Calculated properties

formula & system & functional & remark & intrinsic coercive field for forward switching, from the steepest slope of the energy path [MV/cm] & theoretical intrinsic coercivity from the steepest slope of the polarization-reversal path, backward [MV/cm] \\
\hline
HfO2 (polar orthorhombic Pca2₁) doped with Ca on 6.25% of the cation sublattice and charge-balanced by vacancies on 3.12% of O sites & stress-free, one quasi-random Hf30Ca2O62 cell, uniform polarization reversal with oxygen crossing the cation planes, through Pbcm & GGA-PBEsol & the same calculation in r2SCAN+rVV10 missed its lab check; real films switch at far lower fields & 19.4 & 19.4 \\
polar orthorhombic HfO2 (space group Pca2_1) with 12.5% of the cations replaced by Al and 12.5% by Nb & stress-free, one quasi-random Hf24Al4Nb4O64 cell, uniform polarization reversal with the polar and spacer layers swapping roles & r²SCAN+rVV10 & this method missed its lab check; real films switch at far lower fields & 9.1 & 6.4 \\
HfO2 (polar orthorhombic Pca2₁) doped with Ca on 3.12% of the cation sublattice and charge-balanced by vacancies on 1.56% of O sites & (111) film at +2% biaxial strain, one quasi-random Hf31CaO63 cell, uniform polarization reversal with oxygen crossing the cation planes, through Pbcm & GGA-PBEsol & the same calculation in r2SCAN+rVV10 missed its lab check; real films switch at far lower fields & 20.0 & 18.4 \\
polar orthorhombic (Pca21) ZrO2 with Ti on 6.25% of the cation sites & (111) film at -2% biaxial strain, one quasi-random Zr30Ti2O64 cell, uniform polarization reversal with the polar and spacer layers swapping roles & r²SCAN & the same calculation in r2SCAN+rVV10 missed its lab check; real films switch at far lower fields & 7.2 & 7.1 \\
polar orthorhombic (Pca21) HfO2 with Ba on 3.12% of the cation sites and compensating vacancies on 1.56% of the O sites & (001) film at -2% biaxial strain, one quasi-random Hf31BaO63 cell, uniform polarization reversal with oxygen crossing the cation planes, through Pbcm & DFT-LDA & the same calculation in r2SCAN+rVV10 missed its lab check; real films switch at far lower fields & 23.8 & 21.1 \\
polar orthorhombic ZrO2 (space group Pca2_1) with 6.25% of the cations replaced by Y and 6.25% by Ta & stress-free, one quasi-random Zr28Y2Ta2O64 cell, uniform polarization reversal with the polar and spacer layers swapping roles & r²SCAN+rVV10 & this method missed its lab check; another path to the same state is lower; real films switch at far lower fields & 13.3 & 14.4 \\
Ti-substituted Pca2₁ Hf0.5Zr0.5O2, 6.25% of cation sites & (001) film at +2% biaxial strain, one quasi-random Hf15Zr15Ti2O64 cell, uniform polarization reversal with the polar and spacer layers swapping roles & r²SCAN & the same calculation in r2SCAN+rVV10 missed its lab check; real films switch at far lower fields & 26.7 & 29.7 \\
polar orthorhombic Hf0.5Zr0.5O2 (space group Pca2_1) with 3.12% of the cations replaced by Gd and 3.12% by Ta & stress-free, one quasi-random Hf15Zr15GdTaO64 cell, uniform polarization reversal with the polar and spacer layers swapping roles & GGA-PBEsol & the same calculation in r2SCAN+rVV10 missed its lab check; another path to the same state is lower; real films switch at far lower fields & 14.6 & 15.3 \\
Si-substituted Pca2₁ Hf0.5Zr0.5O2, 6.25% of cation sites & (111) film at 0% biaxial strain, one quasi-random Hf15Zr15Si2O64 cell, uniform polarization reversal through the tetragonal structure & DFT-LDA & the same calculation in r2SCAN+rVV10 missed its lab check; the tetragonal structure is distorted; real films switch at far lower fields & 25.6 & 9.2 \\
polar orthorhombic ZrO2 (space group Pca2_1) with 3.12% of the cations replaced by Gd and 3.12% by Ta & stress-free, one quasi-random Zr30GdTaO64 cell, uniform polarization reversal with oxygen crossing the cation planes, through Pbcm & GGA-PBEsol & the same calculation in r2SCAN+rVV10 missed its lab check; real films switch at far lower fields & 14.5 & 14.9 \\
wurtzite GaN co-doped with Zn (4.17% of cation sites) and Ti (4.17% of cation sites) & stress-free, one quasi-random Ga44Zn2Ti2N48 cell, uniform polarization reversal through the layered hexagonal structure & DFT-LDA & the same calculation in r2SCAN+rVV10 missed its lab check; real films switch at far lower fields & 37.6 & 36.8 \\
wurtzite-type AlN containing Si at 12.5% of cation sites and charge-balancing cation vacancies at 4.17% of cation sites & stress-free, one quasi-random Al40Si6N48 cell, uniform polarization reversal through the layered hexagonal structure & r²SCAN & the same calculation in r2SCAN+rVV10 missed its lab check; real films switch at far lower fields & 32.0 & 31.0 \\
wurtzite AlN co-doped with Be (12.5% of cation sites) and Si (12.5% of cation sites) & stress-free, one quasi-random Al36Be6Si6N48 cell, uniform polarization reversal through the layered hexagonal structure & GGA-PBEsol & the same calculation in r2SCAN+rVV10 missed its lab check; real films switch at far lower fields & 29.4 & 29.0 \\
ZrO2 (polar orthorhombic Pca2₁) doped with Sc on 6.25% of the cation sublattice and charge-balanced by vacancies on 1.56% of O sites & (001) film at -1% biaxial strain, one quasi-random Zr30Sc2O63 cell, uniform polarization reversal with oxygen crossing the cation planes, through Pbcm & r²SCAN+rVV10 & this method missed its lab check; real films switch at far lower fields & 15.1 & 14.6 \\
wurtzite AlN containing 33.3 at.% gadolinium relative to total cations & stress-free, one quasi-random Al32Gd16N48 cell, uniform polarization reversal through the layered hexagonal structure & DFT-LDA & the same calculation in r2SCAN+rVV10 missed its lab check; real films switch at far lower fields & 23.4 & 25.6 \\
wurtzite Al0.75Sc0.25N containing 8.33 at.% boron relative to total cations & (0001) film at +3% biaxial strain, one quasi-random Al32Sc12B4N48 cell, uniform polarization reversal through the layered hexagonal structure & r²SCAN+rVV10 & this method missed its lab check; real films switch at far lower fields & 19.2 & 18.6 \\